Simulation summary

O₇ThV₂ (P6₃/mmc) by PBE → magnetic moment 0.00 μB/atom
CdMg₃S₄ (Pmn2₁) by HSE06 → magnetic moment 0.00 μB/atom
Cr₂Se₄V (C2/m) by r2SCAN → magnetic moment 0.00 μB/atom
Co₃Fe₉O₁₆ (P2/m) by r2SCAN+U → magnetic moment 0.46 μB/atom
Er₇Po₂Ru₂ (Imm2) by r2SCAN (remark: 4f moments left out; the magnetic order is undecided) → magnetic moment 0.14 μB/atom
La₂O₅Se (Cmc2₁) by r2SCAN → magnetic moment 0.00 μB/atom
KGeH3 (P21/m) by r2SCAN → magnetic moment 0.00 μB/atom
Cl₃Ge₂H₇ (P1) by r2SCAN+D4 → magnetic moment 0.00 μB/atom
Cl₆FeW (Cc) by r2SCAN+U+rVV10 → magnetic moment 0.25 μB/atom
VOs3 (P63/mmc) by PBE → magnetic moment 0.00 μB/atom
AlLiP₂Sr (I4̄m2) by r2SCAN → magnetic moment 0.00 μB/atom
CrSbO₄ (chromium antimonate) (Cmmm) by PBE → magnetic moment 0.00 μB/atom